DFT results

| Crystal | Space group | Case | Method | Result | experimental value |
|---|---|---|---|---|---|
| ZrMoS₄ | P-6m2 | (0001) in-plane biaxial strain of -0.8% | PBE+D3(BJ) | lattice parameter along the a axis 3.310 Å; length of lattice vector c 12.06 Å; crystal density 4.575 g/cc; average nearest-neighbour interatomic distance 2.478 Å; minimum first-shell coordination distance d_min of Zr 2.518 Å; maximum first-shell Zr–neighbour separation r_max 2.518 Å | - |
| Mg₂Cd₂SeTe₃ | Fmm2 | (001) in-plane biaxial strain of +2.4% | PBEsol | lattice parameter along the a axis 9.210 Å; cell length b 9.238 Å; length of lattice vector c 12.18 Å; crystal density 4.715 g/cc; average nearest-neighbour interatomic distance 2.691 Å; minimum first-shell coordination distance d_min of Te 2.789 Å | - |
| GaAl₃O₆ | R3 | - | PBEsol | lattice parameter along the a axis 4.832 Å; length of lattice vector c 13.12 Å; crystal density 4.631 g/cc; average nearest-neighbour interatomic distance 1.873 Å; minimum first-shell coordination distance d_min of O 1.867 Å; maximum first-shell O–neighbour separation r_max 2.094 Å | - |
| B₅N₂As₃ | Imm2 | P = 12 GPa | PBE | lattice parameter along the a axis 3.022 Å; cell length b 15.02 Å; length of lattice vector c 4.304 Å; crystal density 5.218 g/cc; average nearest-neighbour interatomic distance 1.726 Å; minimum first-shell coordination distance d_min of B 1.555 Å | - |
| SnGe3 | P3m1 | - | PBEsol | lattice parameter along the a axis 4.165 Å; length of lattice vector c 13.68 Å; crystal density 5.439 g/cc; average nearest-neighbour interatomic distance 2.522 Å; minimum first-shell coordination distance d_min of Sn 2.593 Å; maximum first-shell Sn–neighbour separation r_max 2.663 Å | - |
| Ce2TaPO8 | Cm | - | PBE | lattice parameter along the a axis 14.36 Å; cell length b 3.922 Å; length of lattice vector c 5.319 Å; crystal density 6.891 g/cc; average nearest-neighbour interatomic distance 1.903 Å; conventional unit cell angle β 93.90 deg | - |
| Hg₂SSe | R-3m | - | PBE | lattice parameter along the a axis 4.019 Å; length of lattice vector c 19.79 Å; crystal density 9.219 g/cc; average nearest-neighbour interatomic distance 2.829 Å | - |
| MoO₃ | - | freestanding sheet | PBEsol | lattice parameter along the a axis 3.672 Å; cell length b 3.853 Å; average nearest-neighbour interatomic distance 1.760 Å; out-of-plane distance between the outermost atoms 6.276 Å; minimum first-shell coordination distance d_min of Mo 1.672 Å | - |
| CoZnTe₂ | R3m | - | PBEsol | lattice parameter along the a axis 4.137 Å; length of lattice vector c 20.26 Å; crystal density 6.296 g/cc; average nearest-neighbour interatomic distance 2.503 Å; minimum first-shell coordination distance d_min of Te 2.473 Å; maximum first-shell Te–neighbour separation r_max 2.630 Å | - |
| Cu6SnGe | Pmm2 | +2% uniaxial strain along [001] | PBE | lattice parameter along the a axis 4.263 Å; cell length b 5.482 Å; length of lattice vector c 4.763 Å; crystal density 8.544 g/cc; average nearest-neighbour interatomic distance 2.626 Å; minimum first-shell coordination distance d_min of Cu 2.599 Å | - |
| ScInGa2O6 | R3 | -1.5% biaxial strain in the (0001) plane | LDA | lattice parameter along the a axis 5.097 Å; length of lattice vector c 13.83 Å; crystal density 6.325 g/cc; average nearest-neighbour interatomic distance 1.942 Å; minimum first-shell coordination distance d_min of O 1.914 Å; maximum first-shell O–neighbour separation r_max 2.223 Å | - |
| Hg7SeSTe5 | Cm | - | r2SCAN | lattice parameter along the a axis 19.70 Å; cell length b 4.560 Å; length of lattice vector c 11.14 Å; crystal density 7.696 g/cc; average nearest-neighbour interatomic distance 2.732 Å; conventional unit cell angle β 111.7 deg | - |
| Sc₃CoB₂C₂ | Imm2 | (010) in-plane biaxial strain of -0.5% | PBEsol | lattice parameter along the a axis 3.461 Å; cell length b 4.436 Å; length of lattice vector c 12.07 Å; crystal density 4.291 g/cc; average nearest-neighbour interatomic distance 1.908 Å; minimum first-shell coordination distance d_min of Co 2.057 Å | - |
| TaWMo₂C₄ | P-6m2 | [1-100] axis strained uniaxially by -3% | PBEsol | lattice parameter along the a axis 3.543 Å; length of lattice vector c 8.592 Å; crystal density 10.48 g/cc; average nearest-neighbour interatomic distance 2.062 Å; minimum first-shell coordination distance d_min of Mo 2.059 Å; maximum first-shell Mo–neighbour separation r_max 2.168 Å | - |
| MgZn₂O₃ | Cmc2₁ | (010) in-plane biaxial strain of -1% | PBE | lattice parameter along the a axis 3.266 Å; cell length b 17.22 Å; length of lattice vector c 5.205 Å; crystal density 4.606 g/cc; average nearest-neighbour interatomic distance 1.987 Å; minimum first-shell coordination distance d_min of O 1.973 Å | - |
| Cs₂CoP₂O₇ | P-42₁m | - | PBE+U | lattice parameter along the a axis 8.154 Å; length of lattice vector c 6.451 Å | - |
| CoNi₂Cu₃ | Cm | - | PBEsol | lattice parameter along the a axis 6.722 Å; cell length b 4.068 Å; length of lattice vector c 4.809 Å; crystal density 9.291 g/cc; average nearest-neighbour interatomic distance 2.397 Å; conventional unit cell angle β 94.03 deg | - |
| Cr₃Rh₂Sn₂ | P6₃/mmc | - | PBE | lattice parameter along the a axis 4.367 Å; length of lattice vector c 14.70 Å | - |
| Ca2FeTaO6 | P21/m | - | PBE+U | lattice parameter along the a axis 5.477 Å; cell length b 7.784 Å; length of lattice vector c 5.647 Å; conventional unit cell angle β 90.20 deg | - |
| SnWO₅ | Pm | - | PBEsol | lattice parameter along the a axis 3.795 Å; cell length b 3.777 Å; length of lattice vector c 6.730 Å; crystal density 6.650 g/cc; average nearest-neighbour interatomic distance 1.897 Å; conventional unit cell angle β 98.03 deg | - |
| NaCaCrF6 | P-31c | - | PBE+U | lattice parameter along the a axis 5.504 Å; length of lattice vector c 9.613 Å | - |
| MnCo2NiAl4 | Pmmm | P4/mmm order | PBEsol | lattice parameter along the a axis 2.811 Å; cell length b 5.743 Å; length of lattice vector c 5.744 Å; crystal density 6.078 g/cc; average nearest-neighbour interatomic distance 2.469 Å | - |
| WNb₃Se₇Te | P3m1 | - | r2SCAN+D3(BJ) | lattice parameter along the a axis 3.441 Å; length of lattice vector c 26.13 Å; crystal density 7.084 g/cc; average nearest-neighbour interatomic distance 2.596 Å; minimum first-shell coordination distance d_min of Nb 2.566 Å; maximum first-shell Nb–neighbour separation r_max 2.782 Å | - |
| Pb₂ZrTiO₆ | Pmm2 | - | PBEsol | lattice parameter along the a axis 4.012 Å; cell length b 7.941 Å; length of lattice vector c 4.264 Å; crystal density 7.940 g/cc; average nearest-neighbour interatomic distance 2.036 Å; minimum Pb–neighbor distance d_min 2.475 Å | - |
| wurtzite AlP | P6₃mc | - | PBEsol | lattice parameter along the a axis 3.861 Å; length of lattice vector c 6.339 Å; crystal density 2.352 g/cc; average nearest-neighbour interatomic distance 2.366 Å; minimum first-shell coordination distance d_min of Al 2.366 Å; maximum first-shell Al–neighbour separation r_max 2.376 Å | AlP (zincblende, F-43m): density = 2.38 g/cm³ |
| MgZn4S5 | R3m | +3% biaxial strain in the (0001) plane | LDA | lattice parameter along the a axis 3.900 Å; length of lattice vector c 45.65 Å; crystal density 3.697 g/cc; average nearest-neighbour interatomic distance 2.320 Å; minimum first-shell coordination distance d_min of S 2.304 Å; maximum first-shell S–neighbour separation r_max 2.431 Å | - |
| W₄Se₅Te₃ | P3m1 | - | PBE+D3(BJ) | lattice parameter along the a axis 3.359 Å; length of lattice vector c 26.32 Å; crystal density 9.768 g/cc; average nearest-neighbour interatomic distance 2.602 Å | - |
| SrTiO₃ | P4mm | (001) in-plane biaxial strain of +1.6% | PBEsol | lattice parameter along the a axis 3.951 Å; length of lattice vector c 3.857 Å; crystal density 5.060 g/cc; average nearest-neighbour interatomic distance 2.105 Å; maximum first-shell Sr–neighbour separation r_max 2.794 Å; strain perpendicular to the (001) plane -1.183 % | unstrained SrTiO3 (Pm-3m): density = 5.1 g/cm³ (synthetic, specific gravity) |
| HfSn₃O₈ | P-42m | P = 2 GPa | r2SCAN | lattice parameter along the a axis 5.024 Å; length of lattice vector c 5.321 Å; crystal density 8.191 g/cc; average nearest-neighbour interatomic distance 2.015 Å; minimum first-shell coordination distance d_min of Hf 2.070 Å; maximum first-shell Hf–neighbour separation r_max 2.070 Å | - |
| SrPbHf₂O₆ | Amm2 | - | PBEsol | lattice parameter along the a axis 4.134 Å; cell length b 8.173 Å; length of lattice vector c 8.157 Å; crystal density 9.012 g/cc; average nearest-neighbour interatomic distance 2.152 Å; minimum first-shell coordination distance d_min of O 2.028 Å | - |
| W₅Co | Cmmm | P = 7.5 GPa | PBEsol | lattice parameter along the a axis 3.145 Å; cell length b 12.89 Å; length of lattice vector c 4.322 Å; crystal density 18.54 g/cc; average nearest-neighbour interatomic distance 2.628 Å | - |
| AlNbO₄ | P-4m2 | - | PBE | lattice parameter along the a axis 3.406 Å; length of lattice vector c 5.227 Å; crystal density 5.035 g/cc; average nearest-neighbour interatomic distance 1.911 Å | - |